First-principles data

crystal, space group, theory, result
GaGe5, "P-3m1, no. 164", hybrid DFT (HSE06), average DOS within approximately ±0.2 eV of the Fermi level 0.428 states/eV per atom
MgCd2Bi2, P-3m1, TASK, average DOS within approximately ±0.2 eV of the Fermi level 0.094 states/eV per atom
ZrSnTe, P4/nmm, DFT (LDA), average DOS within approximately ±0.2 eV of the Fermi level 0.260 states/eV per atom
FeRhNi, I4mm, PBEsol+SOC, average DOS within approximately ±0.2 eV of the Fermi level 1.373 states/eV per atom; largest on-site spin moment 2.502 μ_B; maximum absolute site-resolved orbital moment m_orb 0.054 μ_B